As measured, In3La (Pm-3m) has a formation enthalpy of -209 kJ/mol (AuCu3 type, 298 K, calorimetry). We ran r²SCANh on In3La [Pm-3m] and found that its enthalpy of formation is -0.6 eV per atom.

When rubidium graphite [Fddd] is calculated with PBE0, the cell volume per atom is 13 Å³ per atom.

As measured, CdS (P63mc) has a static permittivity of 9.53 (single crystal, SAW substrate). When wurtzite cadmium monosulfide [P6_3mc] is calculated with PBE+D3, the εs is 9.

We ran HSEsol on Bi2Hg3S2Cl8 [C2/m] and found that its enthalpy of formation is -0.8 eV per atom.

When MgZn2-type Fe2Sc is calculated with r²SCAN0, the enthalpy of formation is -0.1 eV per atom.

We ran MS2 on AlTi4N3 [P63/mmc] and found that its single-crystal elastic constant C33 is 393 GPa, its single-crystal elastic constant C44 is 173 GPa and its single-crystal elastic constant C66 is 163 GPa.

When RbPb2Cl5 [P21/c] is calculated with r²SCAN+D4, the cell volume per atom is 28 Å³ per atom.

We ran r²SCAN+D4 on 1T-TiSe2 [P-3m1] and found that its compression modulus is 34 GPa.